r2SCAN+rVV10 predicts that CsPdSe2 (space group C2/m) has a calculated energy gap of 1.13 eV.